DFT results

Formula, Symmetry, System, Theory, Result
Sr2Ni3, -, "(100) surface slab, about 8 Å thick, with Ba for the outermost Sr", PBEsol, mean NN distance 2.571 angstrom; out-of-plane distance between the outermost atoms 7.430 angstrom; substituent–host nearest-neighbor distance in the film 3.001 angstrom
(110)-oriented Ba4CaAg surface, P4/mmm, 11.6 Å film, r2SCAN, mean NN distance 3.717 angstrom; geometric slab thickness excluding atomic radii 9.094 angstrom; min. internuclear distance 3.334 angstrom
Y2ZrRh3, P-3m1, "(10-10) surface, 12.2 Å film", r2SCAN, mean NN distance 2.779 angstrom; geometric slab thickness excluding atomic radii 11.08 angstrom; min. internuclear distance 2.669 angstrom
(11-20)-oriented Ga3BN3P surface, P3m1, 6.4 Å film, HSE06, mean NN distance 1.782 angstrom; geometric slab thickness excluding atomic radii 5.220 angstrom; min. internuclear distance 1.400 angstrom
HfZr3Nb, -, "(010) film, about 14 Å thick (on the ordered crystal's own axes), with Ti for the outermost Zr", PBEsol, mean NN distance 2.784 angstrom; out-of-plane distance between the outermost atoms 12.85 angstrom; substituent–host nearest-neighbor distance in the film 2.527 angstrom
(101)-oriented WCo3Al2 surface, P4/mmm, 10.5 Å film, PBEsol, mean NN distance 2.422 angstrom; geometric slab thickness excluding atomic radii 9.689 angstrom; min. internuclear distance 2.368 angstrom
Ca6Pd5Ag, Cmmm, "(010) surface, 22.3 Å film", r2SCAN, mean NN distance 2.981 angstrom; geometric slab thickness excluding atomic radii 20.32 angstrom; min. internuclear distance 2.870 angstrom
Fe2ZrSi2, I4/mmm, "(100) surface, 5.7 Å film", PBEsol, mean NN distance 2.344 angstrom; geometric slab thickness excluding atomic radii 3.949 angstrom; min. internuclear distance 2.190 angstrom